Computed values

DFT-PBEsol gives half-Heusler ZrNiGe (F-43m) an elastic constant C44 of 85.59 GPa, a Poisson's ratio (Hill average) of 0.261, a longitudinal speed of sound in a polycrystal of 5.974 km/s, a transverse speed of sound in a polycrystal of 3.398 km/s and an elastic Debye temperature of 442.3 K.